First-principles data

* an O vacancy with added H near the interface of amorphous Al2O3 on amorphous InGa3Zn2O8, 5.2 Å into the amorphous Al2O3 from interface 1: HSE06 (remark: one site in one model; a lower structure may be missing; not checked against measurements) H binding energy relative to interstitial H 4.1 Å into a-Al2O3, positive if bound, E_F at the CBM of a-InGa3Zn2O8 0.71 eV